Calculated properties

1. F<sub>7</sub>Ti<sub>2</sub>Tl (Cmmm): r2SCAN+U AFM–PM transition temperature T<sub>N</sub> 25 K, magnetic ordering temperature in the mean-field approximation 62 K, Weiss constant θ -63 K, bandwidth of the spin-wave dispersion 32 meV, maximum magnon velocity 16 km/s, slowest magnon speed 2.9 km/s
2. K<sub>2</sub>N<sub>3</sub>Re (Cmcm): r2SCAN + spin-orbit coupling SOC-induced valence-band spin splitting 0.00 meV, linear-in-k valence-band spin-splitting parameter 0.00 eV Å, spin-orbit-induced spin splitting in the conduction band 0.00 meV, conduction-band spin-splitting coefficient α 0.00 eV Å